| crystal | space group | system | method | result |
|---|---|---|---|---|
| Cu4Si | I4/m | +0.5% uniaxial strain along [110] | HSE12 | density of states within about 0.2 eV of the Fermi energy 0.162 states/eV per atom |
| Sc3ZrAu2 | P4/mmm | - | WC | density of states within about 0.2 eV of the Fermi energy 0.920 states/eV per atom |
| SiAl2C | R-3m | - | MS2 | density of states within about 0.2 eV of the Fermi energy 0.173 states/eV per atom; ⟨vF⟩ 11.10 10⁵ m/s |
| Ti4AgAl5 | P4/mmm, #123 | uniaxial strain ε = +0.8% along [001] | LDA+SOC | density of states within about 0.2 eV of the Fermi energy 0.767 states/eV per atom |